First-principles data

[r2SCAN+rVV10 shifted to the HSE06 gap] RbAuBr2Cl (I4/mmm): α at 589 nm (direct transitions only) = 39 per μm
[r2SCAN meta-GGA] tetragonal AgCoY2C (P4/mmm, no. 123) (remark: The state that began with all its spins parallel has lost its moments, and lies 36 meV per spin above this order in r2SCAN, which is far less than parallel spins do in the model. So its spins don't follow the model, and none of these values can be relied on): Néel temperature TN = 304 K, TCW = -419 K, minimum magnon velocity v_min = 120 km s⁻¹
[r2SCAN+SOC] rhombohedral Sb4Se3 (R-3m, no. 166), hole transport (remark: The undoped crystal's own electrons and holes change the coefficient by 10 μV/K or more up to 10²⁰ per cm³ at 300 K, up to 10²⁰ at 600 K and up to 10²⁰ at 900 K, and the second set's often at heavier doping and lower temperature too. Those values, of which some even have their sign reversed, hang on the overlap, and on giving electrons and holes the same relaxation time. r2SCAN can close a real gap. HSE06 gives these bands no gap): peak thermoelectric power factor per relaxation time at 300 K = 2.7 ×10¹⁰ W/(m K² s), peak thermoelectric power factor per relaxation time at 600 K = 1.3 ×10¹⁰ W/(m K² s), peak thermoelectric power factor per relaxation time at 900 K = 0.63 ×10¹⁰ W/(m K² s)
[HSE06+SOC] monoclinic LaSiP3 (P21/c, no. 14): undoped Seebeck coefficient at 600 K = -245 μV/K
[r2SCAN meta-GGA] monoclinic Au2Ag3Cu4 (C2/m, no. 12), Mössbauer hyperfine parameters of 197Au: Au Mössbauer ΔEQ = 0.32 mm/s, zz component of the Au electric-field-gradient tensor in its principal axis system = 2.87 ×10²¹ V/m², η of the EFG at Au = 0.51
[r2SCAN+SOC] monoclinic C14H12MnN2O6 (P21/c, no. 14): magnetic anisotropy constant K = 0.0086 MJ/m³, magnetocrystalline anisotropy energy = 0.019 meV per magnetic atom
[r2SCAN+rVV10] monolayer α-In2Se3 (octahedral In down) on MoSi2(110): vacuum level shift on adding the 2D layer = -0.378 eV
[r2SCAN+SOC] orthorhombic AlCr5 (Cmmm, no. 65): magnetic anisotropy constant K = 0.0013 MJ/m³, magnetocrystalline anisotropy energy = 0.0001 meV per magnetic atom